- Bi11Co2O20 [P1]: r²SCAN+U shifted to the HSE06 gap refractive index at 589 nm (at 8° from a) 2.46, refractive index at 589 nm (nearly perpendicular to the ac plane) 2.54, refractive index at 589 nm (at 19° from c) 2.64
- Y₅BiP₄ [R3̄m]: DFT (r2SCAN) states at the Fermi level 0.17 per eV per atom
- Rb3K4O2I3 [Immm]: r²SCAN+rVV10 electrons per atom (filled shells, Rb 4p) 6.0, band centre from the valence band top (filled shells, Rb 4p) -11.61 eV, electrons per atom (filled shells, K 3p) 6.0, band centre from the valence band top (filled shells, K 3p) -14.53 eV, electrons per atom (filled shells, O 2p) 5.4, band centre from the valence band top (filled shells, O 2p) -0.60 eV
- ordered Zr₀.₅Ti₀.₅Fe [Fm3̄m]: DFT (r2SCAN) absorption of a small sphere in water (400 to 700 nm) 14 μm²/μm³, absorption of a small sphere in water (700 to 1350 nm) 6.5 μm²/μm³
- Hf₂Rh₃Sn [P3̄m1]: DFT (r2SCAN) electrons per atom (filled shells, Hf 5d) 2.8, band centre from the Fermi level (filled shells, Hf 5d) -3.38 eV, electrons per atom (filled shells, Rh 4d) 8.4, band centre from the Fermi level (filled shells, Rh 4d) -3.12 eV, electrons per atom (filled shells, Sn 5s) 1.3, band centre from the Fermi level (filled shells, Sn 5s) -8.64 eV
- Ti₂AuZn [P4/mmm]: DFT (r2SCAN) elastic constant (C11) 171 GPa, elastic constant (C12) 109 GPa, elastic constant (C13) 114 GPa, elastic constant (C33) 196 GPa, elastic constant (C44) 95.2 GPa, elastic constant (C66) 71.5 GPa
- MgNiPd4Ga2 [P4/mmm]: DFT (r2SCAN) volume 14.1 Å³ per atom
- YIrZn [P6̄2m]: DFT (r2SCAN) plasma frequency 3.63 eV, rms Fermi velocity 4.55 ×10⁵ m/s, resistivity times mean free path 19.2 ×10⁻¹⁶ Ω m², lowest plasma frequency 3.60 eV, highest plasma frequency 3.69 eV, resistivity times mean free path along best axis 17.0 ×10⁻¹⁶ Ω m²
- LaNi₂Ga₂ [I4/mmm]: DFT (r2SCAN) mean Bader basin volume (La) 21.1 Å³, mean Bader basin volume (Ni) 16.6 Å³, mean Bader basin volume (Ga) 16.2 Å³
- BaZn₅ [Pnma]: DFT (r2SCAN) mean Bader basin volume (Ba) 27.3 Å³, mean Bader basin volume (Zn) 18.1 Å³
- Ag₃Cu₄F₁₂ [I4/mmm]: DFT (r2SCAN) volume 12.3 Å³ per atom
- Rh7In3 [C2/m]: DFT (r2SCAN) interband ε2 (3 eV) 13, interband ε2 (5 eV) 6.6